An O atom (bonded to 1 Ga and 3 Zn; 2.50 Å from the defect) at interstitial H (charge +1; as a hydroxyl; nearest metals Ga at 2.5 Å, Ga at 2.6 Å, Ga at 2.7 Å, In at 2.8 Å and Zn at 2.8 Å) in amorphous phase of InGaZnO4 (270 K/ps quench) was studied in LAK on r2SCAN geometries (remark: such values missed their lab check; a learned potential made the glass), where its NQCC C_Q for ¹⁷O equals 4.84 MHz.